Calculated properties

amorphous SiO2 with 4.1 OH per nm², etch step (*O)SiF3 + HF(g) → *OH + SiF4(g) (HF breaking the last Si-O back bond; once the site has reacted with 2 HF), at a site where one Si atom starts bonded to F at 1.56, F at 1.57, F at 1.57, O at 1.60 Å, 1.45 nm² cell | RPBE//r²SCAN+rVV10 (remark: r2SCAN+rVV10 missed its lab check on barriers; a lower path may exist; one patch of a glass that a learned potential made; one site of one small amorphous model; the surface is metastable, as it has a lower form) | activation barrier relative to the adsorbed state: 1.38 eV | ETS − E_separated reactants: 1.12 eV | reverse barrier height referenced to the adsorbed products: 1.42 eV
H/Si(100)-(2×1) with H-Si-Si-H dimers, etch step (*Si)2(*SiH)SiCl + H2O(g) → (*Si)2SiCl(OH) + *SiH2 (H2O breaking the Si-Si dimer bond), simulation cell of 1.18 nm² | r²SCAN+rVV10 (remark: this method missed its lab check on barriers) | activation barrier relative to the adsorbed reactants: 1.34 eV | energy of the transition state with respect to the infinitely separated reactants: 1.08 eV | reverse activation barrier: 1.98 eV | overall energy barrier (largest rise from any state to a later one): 1.34 eV